Computed values

compound & symmetry & case & method & remark & electron work function [eV] & measured \\
\hline
TiNiSi2 & - & (100) film, about 8 Å thick (on the ordered crystal's own axes), with Nb for the outermost Ti & PBEsol & - & 4.4 & - \\
hcp Ni (0001) & - & thickness t = 16.3 Å & PBE & - & 5.1 & Ni (Fm-3m): work function 5.04 eV \\
HfTe$_2$ & - & free-standing 2D crystal & LDA & - & 5.0 & - \\
NiCuAl2 & P4/mmm & (110) surface, 8.3 Å film & r2SCAN & - & 4.8 & - \\
C40 CrSi$_2$ (0001) & #180 & thickness t = 4.2 Å & PBEsol & doubtful & 4.4 & CrSi2 (P6222): work function 3.78 eV \\
CuCrF4 & Cmmm & (100) surface, 10.1 Å film & PBEsol & - & 5.6 & - \\
NiAsP (010) & #29 & thickness t = 11.1 Å & r2SCAN & - & 4.8 & - \\
α-Pt$_2$Si (100) & - & thickness t = 5.9 Å & PBEsol & - & 5.1 & Pt2Si (I4/mmm): work function 5.6 eV (approximate mid-value of reported values) \\